Computed values

| Crystal | Space group | Case | Theory | Remark | Result |
|---|---|---|---|---|---|
| Sr4Po3S | Pm-3m | - | SG4 | doubtful: it includes the strain energy of another functional's geometry | mixing enthalpy with respect to Fm-3m SrPo and Fm-3m SrS 99.18 meV atom⁻¹ |
| cubic Ga3RuY | Pm-3m, no. 221 | Ge substitutional on Ga (GeGa) (14-fold site), 1 in 18 | HSE06 | - | substitution energy E_sub -0.40 eV |
| rhombohedral Zn2Hg2CdTe5 | R3m, no. 160 | (0 1 0) surface, 4.5 Å film | HSE06 | - | surface formation energy 0.14 J/m^2 |
| monoclinic AlAuMgCa | C2/m, no. 12 | (0 0 1) surface, 15.1 Å film | optPBE-vdW | - | density of states within about 0.2 eV of the Fermi energy 0.485 states/eV per atom |